Calculated properties

ordered Cs0.5Rb0.5Br (#123) by DFT-LDA → energy of mixing from RbBr and CsBr in the Fm-3m structure 12.47 meV/atom